Crystal  Symmetry  Functional  Result
InVSbO6  C2/c, #15  r2SCAN+U  rigidity modulus 80.5 GPa; elastic modulus 209 GPa; transverse contraction ratio 0.30; calculated density 6.13 g/cm^3; incompressibility K 167 GPa; universal anisotropy index A^U 0.23
NaLiY2S4  Imma  r2SCAN  mean Bader effective charge Q_B of Na 0.86 e; mean Bader effective charge Q_B of Li 0.92 e; mean Bader effective charge Q_B of Y 2.03 e; mean Bader effective charge Q_B of S -1.46 e
Fr3YF7  Cm, #8  r2SCAN shifted to the HSE06 gap  long-wavelength index of refraction 1.54; ion-clamped dielectric constant 2.37; n(589 nm) 1.57; birefringence Δn at long wavelengths 0.087; Δn(589 nm) 0.111; Abbe coefficient 18
YSeBr  Pmmn  r2SCAN  r2SCAN band gap without spin-orbit coupling 2.73 eV
TiPd3Zn2  P4/mmm, #123  r2SCAN  heat of formation -0.6 eV/atom
RbFeCrF6  C2, #5  r2SCAN+U  avg. Bader vol. (Rb) 26.9 Å^3; avg. Bader vol. (Fe) 10.2 Å^3; avg. Bader vol. (Cr) 7.5 Å^3; avg. Bader vol. (F) 15.7 Å^3
Ba6PSe2Cl3  C2/m, #12  r2SCAN+rVV10  CIELAB lightness L* 37; a* (CIELAB colour) -12; color parameter b* -9; chroma in the CIE L*a*b* colour space 15
Hf2ZrZn6  P6/mmm, #191  r2SCAN  rigidity modulus 77.4 GPa; elastic modulus 191 GPa; transverse contraction ratio 0.23; calculated density 9.30 g/cm^3; incompressibility K 120 GPa; universal anisotropy index A^U 0.27
Ag2In2GeSe6  Cc, #9  r2SCAN+rVV10  ΔE(VB1–VB2) 0.07 eV
Ta2NbGe6  C222, #21  r2SCAN  avg. Bader vol. (Ta) 14.9 Å^3; avg. Bader vol. (Nb) 14.4 Å^3; avg. Bader vol. (Ge) 16.7 Å^3
CrTa2Se4  C2/m, #12  r2SCAN  heat of formation -0.8 eV/atom
Cu3AsSe2S2  C2  r2SCAN  electronic DOS at the Fermi energy 0.14 per eV per atom